Simulation summary

ωB97M-V/SMD//B3LYP-D4 run on formation of Si(CH3)3(OOH) and SiH3(OH) from Si(CH3)3(OSiH3) and H2O2 in aqueous solution, undissociated molecules at 1 mol/L in pure water, no explicit solvent (remark: checked against only a few measurements) finished: reaction free energy at 25 °C = 20.1 kJ/mol, electronic energy difference ΔE_el (products minus reactants) = 23.0 kJ/mol
DFT-PBEsol run on HfO2(-111) (monoclinic, hydroxylated, terminal OH 2.3/nm², bridging OH 2.3/nm²), band of the bend of CH bonded to two C (the 4th highest in wavenumber of 9 such; 2 modes per cell) at the reacting site after the step OH* + aniline → NHPh* + H2O, 1.3 nm² cell (remark: not checked against measurements; the product may have lower forms) finished: IR intensity per cell with the field normal to the surface = 2.0 km/mol
DFT-HSE06 run on beta-Si3N4 (space group P63/m), Hf on Si's site, neutral (remark: its small supercell probably lowers the symmetry) finished: on-site force constant of Hf along the softest direction = 29.0 eV/Å², middle eigenvalue of the on-site force-constant matrix of Hf = 36.4 eV/Å², largest eigenvalue of the on-site force-constant matrix of Hf = 43.5 eV/Å²
ωB97M-V//ωB97X-D3(BJ) run on entrance complex for the RuOF3 + CH3F abstraction channel of the gas-phase RuOF4 + CH3 reaction, doublet (remark: not checked against measurements) finished: H_rel (298 K, separated reactants as zero) = -11.9 kJ/mol
r2SCAN + Boltzmann transport with a constant mean free path run on CuTe2 (space group Pa-3), r2SCAN structure (remark: this method missed its lab check; the bands' parts of the mean Hall coefficient nearly cancel, so unequal scattering could change even its sign) finished: weak-field ordinary Hall coefficient at 295 K = 1.09 ×10⁻¹⁰ m³/C
r2SCAN-D4/SMD//B3LYP-D4 run on hydrolytic cleavage of the silicon–carbon bond in SiF3-CH2CH2SiH3 (a molecular model for SiC or SiCO) by liquid water, 3 further explicit waters, in pure water, associative path (remark: this method missed its lab check) finished: overall free-energy barrier ΔG‡ (25 °C, largest climb from the reactants or any earlier minimum) = 127.0 kJ/mol, log10(k_Eyring/s⁻¹) per bond at 25 °C in pure water = -9.4
DFT-r2SCAN run on amorphous In-Zn oxide (In:Zn = 1:3), O atom (bonded to 1 In and 3 Zn; 3.97 Å from the defect) at interstitial H (charge -1; as H on metal; nearest metals Zn at 1.7 Å, Zn at 1.8 Å, Zn at 2.5 Å, Zn at 2.6 Å and Zn at 3.0 Å) (remark: not checked against measurements; a learned potential made the glass; usually not the lowest form at this charge; includes a lasting rearrangement of the glass; without the cell's charged background, about 0.2 eV higher per unit of positive charge; with the core hole its sign may differ) finished: O 1s binding energy shift without final-state effects, relative to the O average in the defect-free film = 0.03 eV, initial-state contribution to the O 1s binding energy shift, referenced to the same atom with no defect present = 0.07 eV
r2SCAN+rVV10 run on HCHO on p(2×2)-O/Ru(0001), 0.25 ML O in hcp hollows, coverage 0.99 per nm², intact (remark: not checked against measurements) finished: electronic adsorption energy ΔE_ads, exothermic negative = -1.39 eV
PBEsol + Boltzmann transport with a constant mean free path run on intermetallic MoAl12 (space group Im-3), r2SCAN structure (remark: the same calculation in r2SCAN missed its lab check) finished: weak-field ordinary Hall coefficient at 295 K = -4.88 ×10⁻¹⁰ m³/C
optB88-vdW//r2SCAN+rVV10 run on W native oxide, modeled as a-WO3 with 4.1 OH/nm², full inhibitor layer of pyridine (bound by pyridine + H* → C5H6N*), 1.46 nm² cell, 1.4 molecules per nm² (remark: r2SCAN+rVV10 missed its lab check on layers' densities and losses; one more molecule would fit; one patch of a glass that a learned potential made; this layer may not form) finished: average reaction energy per molecule = -1.33 eV, ΔE for re-adding the most weakly bound molecule to the layer = -1.21 eV
ωB97M-V/SMD//B3LYP-D4 run on the aqueous oxidation of the Si-Si bond of SiF-Si across the dimer of a nine-atom cage cut from Si(100) and capped with H (a cluster model of silicon) by HO2⁻, 3 further explicit waters, etchant at 1 mol/L, multistep oxidation (remark: this method missed its lab check) finished: Gibbs energy change ΔG for forming the prereaction complex from the separated reactants at 25 °C = 17.7 kJ/mol, activation free energy ΔG‡ from the isolated reactants to TS1 at 25 °C (H transfer with formation of the Si-O bond) = 37.1 kJ/mol, Gibbs energy change from the separated reactants to the first intermediate (adduct) at 25 °C = -19.5 kJ/mol, ΔG(TS2, Si–Si cleavage) vs. separated reactants at 25 °C = -11.7 kJ/mol, Gibbs energy of the 2nd intermediate with respect to the infinitely separated reactants at 25 °C (bond ruptured, new group attached to the centre) = -25.0 kJ/mol, Gibbs energy of the third transition state relative to the separated reactants (Si-O forms, O-O breaks and 2 H transfers, 25 °C) = 19.0 kJ/mol
DD-RSH-CAM run on As2Se3 (space group C2/m), Sn substitutional on Se, on the 4i site with 3 As neighbours at a mean 2.64 Å (remark: a further charge may be stable; a charge may not be stable; this method missed its lab check) finished: highest thermodynamically stable charge state = 0.00 e, minimum stable charge state = -2 e